First-principles data

pyroxene-type BiGaO$_{3}$, (001) face, slab thickness = 5.0 Å; hybrid DFT (HSE06); ionization potential: 5.93 eV